Formula, Case, Method, Remark, Initial-state O 1s binding energy relative to the average for oxygen in the defect-free film [eV], Initial-state O 1s core-level binding energy shift relative to the same atom in the defect-free structure [eV]
a-InGaZnO4 obtained at a quenching rate of 3 K ps⁻¹, "O atom (bonded to 2 In, 1 Ga and 1 Zn; 3.19 Å from the defect) at interstitial H (charge -1; as a hydroxyl; nearest metals In at 2.3 Å, Ga at 2.5 Å, In at 2.5 Å, Ga at 2.8 Å and Zn at 3.0 Å)", DFT (r2SCAN), "not checked against measurements; a learned potential made the glass; metals trap two of the electrons, and in HSE06 such forms are almost never as stable as charge +1; without the cell's charged background, about 0.2 eV higher per unit of positive charge; with the core hole its sign may differ", -0.05, 0.12